Task: estimate the G0W0@r²SCAN, before the exciton result for orthorhombic yttrium monoaluminate.
Answer: calculated fundamental gap from G0W0 without electron–hole interaction 8.37 eV

Task: estimate the G0W0@r²SCAN, before the exciton result for Mg2Ge3O8 (C2/m).
Answer: calculated fundamental gap from G0W0 without electron–hole interaction 6.40 eV

Task: estimate the G0W0@r²SCAN, before the exciton result for Ag2TeO3 (P21/c).
Answer: calculated fundamental gap from G0W0 without electron–hole interaction 3.09 eV

Task: estimate the G0W0@r²SCAN, before the exciton result for CdAlSbSe (Pmn21).
Answer: calculated fundamental gap from G0W0 without electron–hole interaction 1.66 eV

Task: estimate the G0W0@r²SCAN, before the exciton result for Au1 Ba2 O6 Ta1 (P21/m).
Answer: calculated fundamental gap from G0W0 without electron–hole interaction 2.02 eV

Task: estimate the G0W0@r²SCAN, before the exciton result for Ca1 O8 Te3 (C2/c).
Answer: calculated fundamental gap from G0W0 without electron–hole interaction 4.29 eV

Q: What does G0W0@r²SCAN, before the exciton give for Ac1 Al1 O3 (Pm-3m)?
A: The calculated fundamental gap from G0W0 without electron–hole interaction is 6.25 eV.

Q: What does G0W0@r²SCAN, before the exciton give for Cd2 S3 Zn1 (Cmc21)?
A: The calculated fundamental gap from G0W0 without electron–hole interaction is 2.72 eV.

Task: estimate the G0W0@r²SCAN, before the exciton result for F7 K3 Th1 (Cm).
Answer: calculated fundamental gap from G0W0 without electron–hole interaction 10.51 eV

Task: estimate the G0W0@r²SCAN, before the exciton result for BaSn3O4 (P-62c).
Answer: calculated fundamental gap from G0W0 without electron–hole interaction 3.11 eV

Q: What does G0W0@r²SCAN, before the exciton give for O11 Sr1 Ta4 (P6322)?
A: The calculated fundamental gap from G0W0 without electron–hole interaction is 5.46 eV.

Q: What does G0W0@r²SCAN, before the exciton give for Rb3 Se5 (P1)?
A: The calculated fundamental gap from G0W0 without electron–hole interaction is 1.67 eV.

Q: What does G0W0@r²SCAN, before the exciton give for InNbO4 (P2/c)?
A: The calculated fundamental gap from G0W0 without electron–hole interaction is 5.13 eV.

Task: estimate the G0W0@r²SCAN, before the exciton result for Ga2 O7 Sb2 Sr1 (R32).
Answer: calculated fundamental gap from G0W0 without electron–hole interaction 5.52 eV

Task: estimate the G0W0@r²SCAN, before the exciton result for fluorite CdF2 (Fm-3m).
Answer: calculated fundamental gap from G0W0 without electron–hole interaction 6.50 eV

Q: What does G0W0@r²SCAN, before the exciton give for wurtzite-derived Zn2PN3?
A: The calculated fundamental gap from G0W0 without electron–hole interaction is 4.40 eV.